1. NiAl (space group Pm-3m, No. 221), carbon interstitial, most favorable position, C surrounded by 2 Ni and 4 Al atoms: r²SCAN vibrational energy ħω of C in the fixed host (lowest of three modes) 65 meV, vibrational energy ħω of C in the fixed host (middle of three modes) 65 meV, vibrational energy ħω of C in the fixed host (highest of three modes) 107 meV
2. Ti (space group P6_3/mmc, No. 194), C trapped at a vacancy, carbon with 6 Ti in its first coordination shell: r²SCAN vibrational energy ħω of C in the fixed host (lowest of three modes) 69 meV, vibrational energy ħω of C in the fixed host (middle of three modes) 74 meV, vibrational energy ħω of C in the fixed host (highest of three modes) 75 meV
3. PtAl2 (space group Fm-3m, No. 225), C trapped at a vacancy of Al, C coordinated by 4 Al and 1 Pt, host Pt displaced from the lattice sites: r²SCAN vibrational energy ħω of C in the fixed host (lowest of three modes) 49 meV, vibrational energy ħω of C in the fixed host (middle of three modes) 60 meV, vibrational energy ħω of C in the fixed host (highest of three modes) 69 meV
4. Ni (space group Fm-3m, No. 225), carbon interstitial, ferromagnetic, energetically preferred site, C with 6 Ni neighbors: RPBE vibrational energy ħω of C in the fixed host (lowest of three modes) 76 meV, vibrational energy ħω of C in the fixed host (middle of three modes) 76 meV, vibrational energy ħω of C in the fixed host (highest of three modes) 76 meV